First-principles data

As on Si's site next to S on Si's site in diamond cubic Si (space group Fd-3m) (charge 0, Cs but nearly C3v symmetry) was studied in HSE06 at r2SCAN's lattice, where its ⟨d(S–Si)⟩ (defect S, 3 neighbors, 64-site cell, 1 k-point) equals 2.290 Å.